With PET-OMat-S (machine-learned potential), we obtain for tetragonal MoTiSr3O7 [I4mm] a mean atomic volume of 13.8 Å^3/atom.

Calculations on orthorhombic CuMg5O6 [Cmmm] with MACE-MPA-0 (machine-learned potential) yield a mean atomic volume of 9.6 Å^3/atom.